barium palladium platinum arsenide Ba₂PdPt₄As₃ (P-4m2, tetragonal) by r2SCAN → σ_abs/V for a small spherical nanoparticle in water at λ = 400–700 nm 19 μm²/μm³, σ_abs/V for a small spherical nanoparticle in water at λ = 700–1350 nm 8.2 μm²/μm³
scandium hafnium phosphide Sc₂HfP₃ (C2/m, monoclinic) by r2SCAN → σ_abs/V for a small spherical nanoparticle in water at λ = 400–700 nm 12 μm²/μm³, σ_abs/V for a small spherical nanoparticle in water at λ = 700–1350 nm 12 μm²/μm³
V2RhC (P63/mmc) by r2SCAN → σ_abs/V for a small spherical nanoparticle in water at λ = 400–700 nm 11 μm²/μm³, σ_abs/V for a small spherical nanoparticle in water at λ = 700–1350 nm 3.0 μm²/μm³
intermetallic Ag₃Zn₇Ga (P3m1, trigonal) by r2SCAN → σ_abs/V for a small spherical nanoparticle in water at λ = 400–700 nm 6.5 μm²/μm³, σ_abs/V for a small spherical nanoparticle in water at λ = 700–1350 nm 2.3 μm²/μm³
intermetallic Ba₂Ag₅Al₅ (Pmmm, orthorhombic) by r2SCAN → σ_abs/V for a small spherical nanoparticle in water at λ = 400–700 nm 18 μm²/μm³, σ_abs/V for a small spherical nanoparticle in water at λ = 700–1350 nm 5.8 μm²/μm³
magnesium cobalt boride MgCo₂B₂ (Fddd, orthorhombic) by r2SCAN → σ_abs/V for a small spherical nanoparticle in water at λ = 400–700 nm 16 μm²/μm³, σ_abs/V for a small spherical nanoparticle in water at λ = 700–1350 nm 5.0 μm²/μm³
LaAgGa (Pmma) by r2SCAN → σ_abs/V for a small spherical nanoparticle in water at λ = 400–700 nm 20 μm²/μm³, σ_abs/V for a small spherical nanoparticle in water at λ = 700–1350 nm 7.4 μm²/μm³
intermetallic BaPtIn₂Sn (I4mm, tetragonal) by r2SCAN → σ_abs/V for a small spherical nanoparticle in water at λ = 400–700 nm 19 μm²/μm³, σ_abs/V for a small spherical nanoparticle in water at λ = 700–1350 nm 6.6 μm²/μm³
ordered Zr₀.₅Ti₀.₅Pd₂ (Cmcm, orthorhombic) by r2SCAN → σ_abs/V for a small spherical nanoparticle in water at λ = 400–700 nm 10 μm²/μm³, σ_abs/V for a small spherical nanoparticle in water at λ = 700–1350 nm 5.0 μm²/μm³
BaAg2SnGe (I4mm) by r2SCAN → σ_abs/V for a small spherical nanoparticle in water at λ = 400–700 nm 19 μm²/μm³, σ_abs/V for a small spherical nanoparticle in water at λ = 700–1350 nm 11 μm²/μm³
Sc5Pd2Ga5 (Immm) by r2SCAN → σ_abs/V for a small spherical nanoparticle in water at λ = 400–700 nm 16 μm²/μm³, σ_abs/V for a small spherical nanoparticle in water at λ = 700–1350 nm 5.4 μm²/μm³
intermetallic LaZn₂Ga₄ (Cmmm, orthorhombic) by r2SCAN → σ_abs/V for a small spherical nanoparticle in water at λ = 400–700 nm 10 μm²/μm³, σ_abs/V for a small spherical nanoparticle in water at λ = 700–1350 nm 2.3 μm²/μm³
intermetallic Au₃In₂Sn (P2₁/m, monoclinic) by r2SCAN → σ_abs/V for a small spherical nanoparticle in water at λ = 400–700 nm 8.3 μm²/μm³, σ_abs/V for a small spherical nanoparticle in water at λ = 700–1350 nm 1.6 μm²/μm³
Ti3AuO (Cmcm) by r2SCAN → σ_abs/V for a small spherical nanoparticle in water at λ = 400–700 nm 15 μm²/μm³, σ_abs/V for a small spherical nanoparticle in water at λ = 700–1350 nm 4.2 μm²/μm³
TaNb2Ir (Ama2) by r2SCAN → σ_abs/V for a small spherical nanoparticle in water at λ = 400–700 nm 9.3 μm²/μm³, σ_abs/V for a small spherical nanoparticle in water at λ = 700–1350 nm 3.0 μm²/μm³
TiTa4Mo (C2/m) by r2SCAN → σ_abs/V for a small spherical nanoparticle in water at λ = 400–700 nm 14 μm²/μm³, σ_abs/V for a small spherical nanoparticle in water at λ = 700–1350 nm 4.7 μm²/μm³
barium gallium bromide Ba₅GaBr₅ (C2/m, monoclinic) by r²SCAN+rVV10 → σ_abs/V for a small spherical nanoparticle in water at λ = 400–700 nm 18 μm²/μm³, σ_abs/V for a small spherical nanoparticle in water at λ = 700–1350 nm 12 μm²/μm³
intermetallic Zn₂Al (P-3m1, trigonal) by r2SCAN → σ_abs/V for a small spherical nanoparticle in water at λ = 400–700 nm 5.0 μm²/μm³, σ_abs/V for a small spherical nanoparticle in water at λ = 700–1350 nm 0.92 μm²/μm³
intermetallic WCoPt₂ (I4/mmm, tetragonal) by r2SCAN → σ_abs/V for a small spherical nanoparticle in water at λ = 400–700 nm 7.9 μm²/μm³, σ_abs/V for a small spherical nanoparticle in water at λ = 700–1350 nm 3.6 μm²/μm³
intermetallic ScNbFe₂ (P4/mmm, tetragonal) by r2SCAN → σ_abs/V for a small spherical nanoparticle in water at λ = 400–700 nm 10 μm²/μm³, σ_abs/V for a small spherical nanoparticle in water at λ = 700–1350 nm 3.4 μm²/μm³
yttrium indium nitride Y₄InN₃ (P6₃/mmc, hexagonal) by r2SCAN → σ_abs/V for a small spherical nanoparticle in water at λ = 400–700 nm 24 μm²/μm³, σ_abs/V for a small spherical nanoparticle in water at λ = 700–1350 nm 11 μm²/μm³
CaFeRhC2 (I-4m2) by r2SCAN → σ_abs/V for a small spherical nanoparticle in water at λ = 400–700 nm 17 μm²/μm³, σ_abs/V for a small spherical nanoparticle in water at λ = 700–1350 nm 6.6 μm²/μm³
sodium palladium arsenide NaPd₅As₂ (Immm, orthorhombic) by r2SCAN → σ_abs/V for a small spherical nanoparticle in water at λ = 400–700 nm 22 μm²/μm³, σ_abs/V for a small spherical nanoparticle in water at λ = 700–1350 nm 6.3 μm²/μm³
Ti₃CNS (P-3m1, trigonal) by r2SCAN → σ_abs/V for a small spherical nanoparticle in water at λ = 400–700 nm 24 μm²/μm³, σ_abs/V for a small spherical nanoparticle in water at λ = 700–1350 nm 4.0 μm²/μm³
Ca3Zn (Pnma) by r2SCAN → σ_abs/V for a small spherical nanoparticle in water at λ = 400–700 nm 70 μm²/μm³, σ_abs/V for a small spherical nanoparticle in water at λ = 700–1350 nm 4.9 μm²/μm³
VAlAsO (P4/nmm, tetragonal) by r2SCAN → σ_abs/V for a small spherical nanoparticle in water at λ = 400–700 nm 11 μm²/μm³, σ_abs/V for a small spherical nanoparticle in water at λ = 700–1350 nm 3.7 μm²/μm³
intermetallic SrNiZnGa (R3m, rhombohedral) by r2SCAN → σ_abs/V for a small spherical nanoparticle in water at λ = 400–700 nm 32 μm²/μm³, σ_abs/V for a small spherical nanoparticle in water at λ = 700–1350 nm 6.5 μm²/μm³
magnesium nickel silicide MgNiSi (Pnma, orthorhombic) by r2SCAN → σ_abs/V for a small spherical nanoparticle in water at λ = 400–700 nm 21 μm²/μm³, σ_abs/V for a small spherical nanoparticle in water at λ = 700–1350 nm 4.6 μm²/μm³
MgHf6In (P4/mmm) by r2SCAN → σ_abs/V for a small spherical nanoparticle in water at λ = 400–700 nm 16 μm²/μm³, σ_abs/V for a small spherical nanoparticle in water at λ = 700–1350 nm 4.1 μm²/μm³
scandium iron boride ScFeB₄ (Pbam, orthorhombic) by r2SCAN → σ_abs/V for a small spherical nanoparticle in water at λ = 400–700 nm 13 μm²/μm³, σ_abs/V for a small spherical nanoparticle in water at λ = 700–1350 nm 5.6 μm²/μm³
tantalum telluride TaTe₄ (P4/mcc, tetragonal) by r²SCAN+rVV10 → σ_abs/V for a small spherical nanoparticle in water at λ = 400–700 nm 10 μm²/μm³, σ_abs/V for a small spherical nanoparticle in water at λ = 700–1350 nm 3.9 μm²/μm³
intermetallic TaVCo₂ (P4/mmm, tetragonal) by r2SCAN → σ_abs/V for a small spherical nanoparticle in water at λ = 400–700 nm 7.9 μm²/μm³, σ_abs/V for a small spherical nanoparticle in water at λ = 700–1350 nm 4.8 μm²/μm³